Computed values

DFT (r2SCAN) predicts that NiPdSi2 (Pmc21) has a modulus of elasticity in shear of 77 GPa and a Young's modulus (Y) of 201 GPa.